formula, system, functional, remark, stable charge with the Fermi level at the VBM of amorphous Al2O3 [e], stable charge with the Fermi level at the CBM of amorphous Al2O3 [e]
an O vacancy near the interface of amorphous Al2O3 on amorphous SiO2, "0.5 Å into the amorphous Al2O3 from interface 2, at a site bonded to 3 Al", HSE06, one site in one model; shallow levels aren't counted; includes a wider rearrangement of the stack; a lower structure may be missing, 2, 0.00